Calculated properties

At the r2SCAN meta-GGA level, CoPd2 (space group No. 71) shows a bulk elastic modulus of 174 GPa.

According to r2SCAN meta-GGA, chalcopyrite silver aluminum telluride has a bulk elastic modulus of 47 GPa.

At the DFT (PBEsol) level, HfNbTi2O8 (space group Cmmm) shows a bulk elastic modulus of 224 GPa.

According to DFT (PBEsol), CoNiAu2Sn8 (space group No. 139) has a bulk elastic modulus of 88 GPa.